DFT results

Compound & Case & Theory & Remark & Result \\
\hline
In dangling bond with two As and one O back bonds near the interface between Al$_2$O$_3$ and In-terminated InAs(001) & in the InAs layer, 0.5 Å from its lower cation-terminated (001) boundary with Al$_2$O$_3$ (interface 2) & HISS & one site in one model; a nearby site is lower; a lower state of another sort isn't counted; a charge may be bound only by the small cell; the same calculation in HSE06 failed its lab check on Si and SiC & effective correlation energy U (charge 0) 0.34 eV \\
near-interface V_Ga at Al$_2$SiO$_5$/GaN(0001) & interface 1: Ga-polar GaN(0001) against Al$_2$SiO$_5$, site 6.1 Å into GaN with 4 N neighbours & TASK & one site in one model; a broken-symmetry spin state; the same calculation in HSE06 missed its lab check & effective correlation energy U (charge 0) 0.73 eV \\
interstitial Ga near the interface of amorphous Al2O3 on amorphous InGa3Zn2O8 & 1.8 Å into the amorphous InGa3Zn2O8 from interface 1, bonded to 4 O at charge +3, bonded to 3 O + 1 Zn at charge +1 & TASK & one site in one model; includes a wider rearrangement of the stack; not converged with the cell's size; an unsure charge correction; its depth differs with its charge; the same calculation in HSE06 missed its lab check & effective correlation energy U (charge +2) -0.90 eV \\
interstitial hydrogen near the SiO$_2$-on-Si$_{0.5}$Ge$_{0.5}$(001) interface, Si$_{0.5}$Ge$_{0.5}$ strained to Si & 8.6 Å into Si$_{0.5}$Ge$_{0.5}$ from interface 1, bonded to 1 Ge + 1 Si at charge +1 and to 1 Si at charge -1 & TASK & one site in one model; includes a wider rearrangement of the stack; the same calculation in HSE06 missed its lab check & effective correlation energy U (charge 0) -0.44 eV \\
O interstitial in the interfacial region of Al$_2$O$_3$ on As-terminated (001) In$_{0.5}$Ga$_{0.5}$As & 0.2 Å into the In0.5Ga0.5As from interface 1, the upper As-terminated (001) face of In0.5Ga0.5As against Al2O3, bonded to 1 Al + 1 As at charge +2, bonded to 1 Al + 1 As at charge 0 & TASK & one site in one model; includes a wider rearrangement of the stack; the same calculation in HSE06 missed its lab check & effective correlation energy U (charge +1) -0.06 eV \\
interstitial C near the interface between nitrided SiO$_2$ and the polar faces of 4H-SiC & 0.6 Å into the amorphous SiO2 from interface 2, the C face, (000-1), of 4H-SiC against nitrided SiO2, bonded to 1 C + 3 Si at charge +2, bonded to 1 C + 2 Si at charge -4 & TASK & one site in one model; includes a wider rearrangement of the stack; its rebonding leaves an atom further out short of a bond; the defect moves or rebonds away from this site; the same calculation in HSE06 missed its lab check & effective correlation energy U (charge -1) 0.07 eV \\
an O vacancy near the interface of SiO2 on Si0.75Ge0.25(110) strained to Si & 3.4 Å into the amorphous SiO2 from interface 2, at a site bonded to 2 Si & HISS & one site in one model; the carrier is trapped on other atoms nearby; its rebonding leaves an atom further out short of a bond; the same calculation in HSE06 missed its lab check & effective correlation energy U (charge +1) -1.04 eV \\
Hf_Si near the HfO$_2$/Si(001) interface & 8.1 Å into the Si from interface 2, the lower (001) face of Si against HfO2, at a site bonded to 4 Si & TASK & one site in one model; includes a wider rearrangement of the stack; its depth differs with its charge & effective correlation energy U (charge +1) -0.42 eV \\
near-interface H interstitial in the o-HfO$_2$(100)/a-SiO$_2$ stack & within amorphous SiO$_2$, 1.5 Å off interface 2, attached to 1 O in charge state q = +1, to 1 Hf and 1 Si in charge state q = -1 & DFT-HSE06 & one site in one model; the H stays a proton, with its electrons on the stack's own atoms; its depth differs with its charge; this method missed its lab check & effective correlation energy U (charge 0) -3.51 eV \\
P on the In sublattice near the interface of an In$_{0.5}$Ga$_{0.5}$As film pseudomorphic to InP(001) & interface 1, 3.8 Å into InP, 4×P coordination & HISS & one site in one model; the same calculation in HSE06 missed its lab check & effective correlation energy U (charge +1) 0.13 eV; effective correlation energy U (charge 0) 0.79 eV \\
interstitial O near the interface of HfO2/SiO2 on Si(001) & 0.8 Å into the Si from interface 1, the upper (001) face of Si against SiO2, bonded to 2 Si at charge 0, bonded to 2 Si at charge -2 & DFT-HSE06 & one site in one model; the defect moves or rebonds away from this site; not converged with the cell's size; its depth differs with its charge; this method missed its lab check & effective correlation energy U (charge -1) -8.92 eV \\
O vacancy near the interfaces of Hf$_{0.5}$Zr$_{0.5}$O$_2$ over SiO$_2$ on Si(001) & interface no. 4, lower (001) face of Si/amorphous SiO$_2$, 2.2 Å from the interface into the SiO$_2$, site coordinated by 2 Si & HISS & one site in one model; a nearby site is lower; a lower state of another sort isn't counted; the same calculation in HSE06 missed its lab check & effective correlation energy U (charge +1) 0.46 eV \\
interstitial hydrogen near the interface between amorphous HfO$_2$ and the underlying amorphous Al$_2$O$_3$ & within amorphous Al$_2$O$_3$, 1.1 Å off interface 1, attached to 1 O in charge state q = +1, to 1 Al and 1 Hf in charge state q = -1 & TASK & one site in one model; its depth differs with its charge; the same calculation in HSE06 missed its lab check & effective correlation energy U (charge 0) -3.42 eV \\
an N vacancy near the interface of Al2O3 on Al0.25Ga0.75N(0001) & 6.1 Å into the Al0.25Ga0.75N from interface 2, the N face, (000-1), of Al0.25Ga0.75N against Al2O3, at a site bonded to 4 Ga & DFT-r2SCAN & one site in one model; the same calculation in HSE06 missed its lab check & effective correlation energy U (charge +1) 2.26 eV; effective correlation energy U (charge 0) 0.09 eV \\
interstitial O near the interface of SiO2 on the polar faces of Al0.25Ga0.75N & 0.3 Å into the amorphous SiO2 from interface 2, the N face, (000-1), of Al0.25Ga0.75N against SiO2, bonded to 1 Ga + 1 O + 1 Si at charge +2, bonded to 1 Ga + 1 Si at charge -2 & TASK & one site in one model; the defect moves or rebonds away from this site; its depth differs with its charge; the same calculation in HSE06 missed its lab check & effective correlation energy U (charge 0) 2.73 eV \\
V_O near the interface of nitrided SiO$_2$ on Si(001) & d = 2.7 Å from interface 1 into a-SiO$_2$, local coordination 2 × Si & DFT-r2SCAN & one site in one model; the same calculation in HSE06 missed its lab check & effective correlation energy U (charge +1) -0.47 eV \\
single O$_2$ molecule in an interstitial position in amorphous 1:2 Ga-Zn oxide & void-adjacent site where it sits as triplet O$_2$ in charge state 0, one O not bonded to any metal, the other bonded to Zn at 2.49 Å & HISS & a learned potential made the glass; not checked against measurements, and a related check on crystals missed; one site in one model & effective correlation energy U 0.12 eV \\
substitutional Ga on an As site near the Al$_2$O$_3$/GaAs(001) interface with As-terminated GaAs & 6.5 Å into the GaAs from interface 2, the lower As-terminated (001) face of GaAs against Al2O3, at a site bonded to 4 Ga & HISS & one site in one model; not converged with the cell's size; the same calculation in HSE06 missed its lab check & effective correlation energy U (charge 0) 0.51 eV; effective correlation energy U (charge -1) 0.37 eV \\
interstitial carbon near the interface between amorphous Al$_2$O$_3$ and the underlying amorphous InGaZn$_4$O$_7$ & 5.7 Å into the amorphous InGaZn4O7 from interface 2, bonded to 3 O at charge +4, bonded to 1 In + 2 O at charge +2 & HISS & one site in one model; includes a wider rearrangement of the stack; not converged with the cell's size; an unsure charge correction; its depth differs with its charge; the same calculation in HSE06 missed its lab check & effective correlation energy U (charge +3) -3.74 eV \\
indium on the arsenic site near the HfO$_2$/indium-terminated InAs(001) interface & InAs side of interface 1 (upper cation-terminated (001) face, against HfO$_2$), 8.2 Å deep, coordinated by 4 In & TASK & one site in one model; not converged with the cell's size; the same calculation in HSE06 missed its lab check & effective correlation energy U (charge +1) 0.29 eV \\
single O$_2$ molecule in an interstitial position in amorphous 5:1 Ga-Zn oxide & mean over near-void sites & HISS & a learned potential made the glass; not checked against measurements, and a related check on crystals missed & effective correlation energy U 0.30 eV \\
an As vacancy near the interface of pseudomorphic In0.5Ga0.5P on GaAs(001) & 2.1 Å into the GaAs from interface 1, at a site bonded to 4 Ga & HISS & one site in one model; the same calculation in HSE06 missed its lab check & effective correlation energy U (charge +2) -0.18 eV; effective correlation energy U (charge +1) 0.94 eV; effective correlation energy U (charge 0) 0.02 eV \\
H interstitial near where HfO$_2$ meets the (0001) face of GaN & 0.1 Å inside GaN from interface 2, where its N face (000$\bar{1}$) meets HfO$_2$, charge +1 geometry bonded to 1 N, charge -1 geometry bonded to 2 Hf & HISS & one site in one model; the H stays a proton, with its electrons on the stack's own atoms; the same calculation in HSE06 missed its lab check & effective correlation energy U (charge 0) -1.93 eV \\
Si vacancy near the interface of an Al$_2$O$_3$ layer on 4H-SiC(0001) & in 4H-SiC at 0.8 Å from interface 1, the Si-face (0001) side contacting Al$_2$O$_3$, (3C, 1O)-coordinated site & TASK & one site in one model; the defect moves or rebonds away from this site; a broken-symmetry spin state; the same calculation in HSE06 missed its lab check & effective correlation energy U (charge +1) 0.17 eV \\